r2SCAN predicts that a dilute Mg impurity in Nb4CuSi (space group P4/mcc) (remark: it replaces Nb; with a chemical potential of 0.0 eV for the replaced atom) has a solution energy E_sol (elemental solute reference) of 0.98 eV.
r2SCAN gives a dilute Sn impurity in TaW7 (space group P4/mmm) (remark: it replaces W; with a chemical potential of 0.0 eV for the replaced atom) a solution energy E_sol (elemental solute reference) of 1.63 eV.
r2SCAN gives a dilute Sb impurity in tetragonal tungsten disilicide (remark: it replaces Si; with a chemical potential of -0.46 eV for the replaced atom) a solution energy E_sol (elemental solute reference) of 2.30 eV.
r2SCAN predicts that a dilute Pd solute in Ta2Ge (space group Pnma) (remark: it replaces Ge; with a chemical potential of -0.87 eV for the replaced atom) has a solution energy E_sol (elemental solute reference) of 0.17 eV.